DFT results

amorphous HfO$_{2}$ surface with an OH density of 6.7 nm⁻², reaction O-[C6H15Si]* + Hf(NMe2)4 → O-Hf(NMe2)3* + [C6H15Si]NMe2 (Hf(NMe2)4 = tetrakis(dimethylamido)hafnium) at a full inhibitor layer of butyl(dimethylamino)dimethylsilane (bound by SiMe2(nBu)(NMe2) + H* → SiC6H15* + C2H7N; 2.5 per nm²), cell footprint 1.19 nm² / rev-vdW-DF2//r2SCAN+rVV10 (remark: not checked against measurements; from a constrained structure, not a true saddle; one patch of a glass that a learned potential made) / transition-state energy relative to the separated reactants 3.66 eV / surface reaction barrier starting from the adsorbed state 4.36 eV
bare Cu(111) slab, reaction HfCl4 → HfCl3* + Cl* at a full inhibitor layer of CF3C2H4SH (bound by CF3C2H4SH → C3H4SF3* + ½ H2; 6.1 per nm²), cell footprint 1.48 nm² / r2SCAN+rVV10 (remark: not checked against measurements; a higher saddle may lie on the way; a surface atom is drawn up, over an unknown barrier; an unconfirmed saddle) / transition-state energy relative to the separated reactants 2.81 eV / surface reaction barrier starting from the adsorbed state 3.15 eV / E$_{TS}$(inhibited) − E$_{TS}$(uninhibited), each at its best site 3.92 eV
bare Ru(0001) slab, reaction [C4H9S]* + CoCp2 → C5H5* + [C4H9S]Co(C5H5) (CoCp2 = bis(cyclopentadienyl)cobalt) at a full inhibitor layer of butanethiol (bound by BuSH → C4H9S* + ½ H2; 5.7 per nm²), cell footprint 1.57 nm² / rev-vdW-DF2//r2SCAN+rVV10 (remark: not checked against measurements; from a constrained structure, not a true saddle) / transition-state energy relative to the separated reactants 5.73 eV / surface reaction barrier starting from the adsorbed state 6.27 eV
clean TiN(100) surface, reaction ZnEt2 → ZnEt* + Et* (ZnEt2 = diethylzinc) at a full inhibitor layer of butanethiol (bound by BuSH → C4H9S* + ½ H2; 5.6 per nm²), less one molecule per cell,, cell footprint 1.78 nm² / optB88-vdW//r2SCAN+rVV10 (remark: not checked against measurements; other bonds change too; the inhibitors move aside, over an unknown barrier; the reference layer relaxed to a lower form; the top may be a constrained point on the way into the layer) / transition-state energy relative to the separated reactants 0.44 eV / E$_{TS}$(inhibited) − E$_{TS}$(uninhibited), each at its best site 0.28 eV
bare W(110), reaction Mo(cht)(CO)3 → Mo(cht)(CO)2* + CO* (Mo(cht)(CO)3 = tricarbonyl(cycloheptatriene)molybdenum) at a full inhibitor layer of ethanol (bound by EtOH → C2H5O* + ½ H2; 6.7 per nm²), 1.48 nm² cell / rev-vdW-DF2//r2SCAN+rVV10 (remark: not checked against measurements; a higher saddle may lie on the way; other bonds change too; the inhibitors move aside, over an unknown barrier; the top is only an upper limit; the top may be a constrained point on the way into the layer) / transition-state energy relative to the separated reactants 2.94 eV / E$_{TS}$(inhibited) − E$_{TS}$(uninhibited), each at its best site 8.16 eV
amorphous SiO$_{2}$ surface with an OH density of 4.1 nm⁻², reaction [C6H5O]* + HfCl4 → Cl* + [C6H5O]HfCl3 at a full inhibitor layer of phenol (bound by phenol + OH* → C6H5O* + H2O; 4.1 per nm²), less one molecule per cell,, cell footprint 1.45 nm² / ωB97M-V//r2SCAN+rVV10 (remark: not checked against measurements; an unconfirmed saddle; one patch of a glass that a learned potential made; the slab has a lower form) / transition-state energy relative to the separated reactants 0.58 eV / surface reaction barrier starting from the adsorbed state 1.27 eV